DFT results

compound, symmetry, system, measured, method, result
CuPtNiGa, P4/nmm, on the lattice of PtAuNiGa, -, DFT-PBEsol, density of states within about 0.2 eV of the Fermi energy 0.482 states/eV per atom
WMn2AlB4, Pmmm, -, -, DFT-PBEsol, magnetic moment 0.28 μB/atom
CuSn4, P3121, -, -, BEEF-vdW, volume per atom 25.8 Å³ per atom
orthorhombic-I HfO2, Pbca, -, HfO2 (phase not stated): band gap 5.55 eV, DFT (r2SCAN), calculated band-gap energy 4.83 eV
VCo6Ge6, P6/mmm, -, -, PET-OMat-S (machine-learned potential), enthalpy of formation -0.20 eV/atom
MgSnPBi, I212121, -, -, PET-OMat-S (machine-learned potential), volume per atom 31.2 Å³ per atom
CsLiIn4Bi2, P3m1, -, -, MACE-MPA-0 (machine-learned potential), B0 15 GPa
CdPb3Se2Te2, R3m, on the lattice of MgPb3Se2Te2, -, hybrid DFT (HSE06), calculated lowest direct band-gap energy E_dir 1.105 eV